DFT (r2SCAN) predicts that K3V(O2)4 (potassium tetraperoxovanadate) (I-42m) has a ratio of bulk to shear moduli (K/G) of 2.01, a longitudinal sound velocity of 4.80 km s⁻¹, a sound velocity v_T (shear mode) of 2.62 km s⁻¹, a v_m of 2.93 km s⁻¹, a Debye characteristic temperature of 360 K and a glass limit of κ_lat of 0.95 W m-1 K-1.